Computed values

r2SCAN ΔSCF run on amorphous InGaZnO4, In atom (with a share of the trapped electrons; neighbours O at 2.11, 2.16 and 2.34 Å; nearest metal Ga at 2.62 Å; 1.58 Å from the defect) at an O vacancy (charge 0; the missing O was bonded to 1 In, 1 Ga and 1 Zn; nearest metals In at 1.6 Å, Ga at 1.6 Å, Zn at 2.7 Å, Zn at 3.1 Å and Ga at 3.4 Å) (remark: not checked against measurements; a learned potential made the glass) finished: XPS chemical shift ΔEb of the In 3d level relative to its mean in the defect-free film = -0.12 eV